DFT results

Ta$_3$Fe$_2$Au in P4/mmm, #123 was studied in r2SCAN (remark: doubtful: a missing or small moment may come from starting with too little spin, or none), where its DOS near E$_F$ (about ±0.2 eV) equals 0.771 states/eV per atom.
La$_2$FeAlO$_6$ in C2/m, #12 (biaxially strained by +2% in the (001) plane) was studied in PBEsol, where its magnetization M equals 0.5 μB/atom.
Al$_3$AuO$_6$ in P-1, #2 was studied in PBEsol, where its V/N equals 10 A^3/atom.
SnSSe in P63mc was studied in rev-vdW-DF2, where its bulk modulus B equals 33 GPa.
Within r2SCAN, Be$_8$HfTa$_3$ in Fmmm, #69 is found to have a DOS near E$_F$ (about ±0.4 eV) of 0.326 states/eV per atom.
Within WC, CaAgTeF in P4/nmm, #129 (remark: doubtful) is found to have a hole eff. mass (directional harmonic avg.) of 0.414 m_e.
Within HSE06+D3(BJ), C$_7$H$_3$ClN$_2$O$_2$ in P-1, #2 (at 4.5 gigapascals) is found to have a calculated electronic band gap of 3.4 eV.
Within vdW-DF2, β-Zr in Im-3m (remark: doubtful: the cell is unstable against strain in DFT) is found to have a C11 of 77.21 GPa, a C12 of 88.75 GPa and a C44 of 31.66 GPa.
Within MACE-MPA-0 (machine-learned potential), Hf$_2$W$_2$N$_3$ in Imm2, #44 ((010) plane strained biaxially by -3%, remaining dimensions unchanged) is found to have an elastic strain energy of 48.07 meV per atom and an average in-plane normal stress (+ tensile, − compressive) of -23.77 GPa.
CsHgAlP2 in C2/m was studied in PBEsol, where its E$_f$ equals -0.3 eV per atom.
Within HSE06, LiAgC2N2 in R-3m is found to have a calculated smallest direct gap of 3.200 eV and a median energy of optical excitations of 8.313 eV.
BaRuO$_3$ in P6$_3$mc, #186 ((10-10) plane strained biaxially by +3%, remaining dimensions unchanged) was studied in SOGGA, where its calculated electronic band gap equals 0.0 eV.